Simulation summary

Compound  Symmetry  Theory  Bulk modulus [GPa]
Cu6As4S9  P1  DFT (r2SCAN)  65